DFT results

Compound	Symmetry	Theory	Remark	Density [g/cm³]
Ba2 Cr1 N4 Sr1	Pmmn, No. 59	r2SCAN meta-GGA	elastically unstable	5.32